Task: estimate the PBEsol result for W migration by the vacancy mechanism in rock-salt TiN in Fm-3m (path: the lowest for long-range travel, on Ti's site, paired with a vacancy of Ti) (remark: a rival form or path lies close; it may have changed its form; not checked against measurements).
Answer: migration barrier at -2% biaxial strain in the (001) plane in the most favourable orientation 4.743 eV

Task: estimate the r2SCAN result for migration of the Mg interstitial in c-In2O3 (path: the lowest for long-range travel, charge +2) (remark: a rival form or path lies close; it may have changed its form; not checked against measurements).
Answer: migration barrier at -2% biaxial strain in the (001) plane in the most favourable orientation 1.123 eV and migration barrier at +2% biaxial strain in the (001) plane in the most favourable orientation 0.791 eV